Computed values

InYBa2Se5 in Cmc2_1, No. 36; r2SCAN+rVV10; formation energy -1.94 eV/atom